compound	method	remark	F–Si distance in the transition state, breaking bond [Å]	ν_imag of the transition state (magnitude, slab frozen) [cm-1]	net Bader charge on the adsorbate in the activated complex [e]	zero-point vibrational energy correction to the forward reaction barrier [eV]
elementary step SiH3F* + * → SiH3* + F* on Mo5Si3(110) with Si termination	rev-vdW-DF2	it probably has a faster way to split	2.41	150	-0.97	-0.07